First-principles data

compound; symmetry; case; functional; remark; result; experimental value
tetragonal Al4Ag; I4/mmm; -; r2SCAN meta-GGA; -; frequency of the lowest Γ-point optical mode (negative values denote imaginary frequencies) 67.24 cm-1; -
orthorhombic germanium selenide; -; -; HSE06 hybrid DFT; -; calculated band-gap energy 1.36 eV; band gap 1.16 eV (orthorhombic)
cubic CdSrCs2Cl6; Fm-3m; (110) in-plane biaxial strain of -1.6%; r2SCAN+D4; -; V/N 31.6 Å³/atom; -
orthorhombic GaNaFr2Cl3F3; Fmm2; -; r2SCAN+D3(BJ)-ATM; -; V/N 24.2 Å³/atom; -
cubic Sr4O3; P-43m; in the unit cell of Ba4O3; TPSS; doubtful: the gap is so narrow that the bands may be crossed or inverted; calculated lowest direct band-gap energy E_dir 0.414 eV; -
tetragonal GaAl3Ba2Te8; P-42m; -; HSE06 hybrid DFT; -; "highest Gamma-point phonon wavenumber of the calculated cell 362.2 cm-1; energy relative to the composition-weighted average of BaAl2Te4 and BaGa2Te4 in their P4/nbm forms 0.358 meV/atom"; -
orthorhombic CuNi; Amm2; in the unit cell of RhCu; HSE06 hybrid DFT; -; calculated band-gap energy 0.00 eV; -
orthorhombic MgCdSTe; Pmm2; (100) in-plane biaxial strain of -2.25%, no out-of-plane cell relaxation; revPBE0; -; calculated lowest direct band-gap energy E_dir 2.633 eV; -
orthorhombic Ag2MgSiS4; Pmn21; -; r2SCAN meta-GGA; -; "directional harmonic mean hole mass ⟨1/m_h*⟩⁻¹ 1.041 m_e; VRH shear modulus G 17.04 GPa; Hill-averaged Young's modulus 46.72 GPa; highest Gamma-point phonon wavenumber of the calculated cell 528.3 cm-1; ν_H 0.370; polycrystalline longitudinal elastic wave velocity v_l 4.668 km/s"; -
orthorhombic Fe2Sr3O5; Immm; at a pressure of 6 GPa; DFT (PBEsol); -; net magnetization 0.48 μB/atom; -
monoclinic SnGe7C4; C2; -; DFT (PBEsol); -; E_f 0.57 eV per atom; -
hexagonal AlRbPH; P63mc; (0001) in-plane biaxial strain of -1.5%; B3LYP+SOC; -; frequency of the lowest Γ-point optical mode (negative values denote imaginary frequencies) 58.53 cm-1; -
monoclinic NbZr5; C2/m; -; r2SCAN meta-GGA; -; electronic density of states near the Fermi level (within about 0.2 eV) 1.457 states/eV per atom; -
tetragonal Zn2OS; I-42d; -; r2SCAN+D3(BJ); -; directional harmonic mean hole mass ⟨1/m_h*⟩⁻¹ 0.562 m_e; -
cubic Sr3BaO4; Pm-3m; at a pressure of 6 GPa; r2SCAN meta-GGA; -; "a 5.173 angstrom; mass per unit volume 5.568 g/cm³; mean distance to the closest neighbouring atom 2.587 angstrom; shortest center-to-vertex distance in the Sr coordination polyhedron 2.587 angstrom; maximum first-shell Sr–neighbour separation r_max 2.587 angstrom; volume change -5.808 %"; -
D019 Co3Mo; P63/mmc; -; r2SCAN+rVV10; -; net magnetization 0.46 μB/atom; -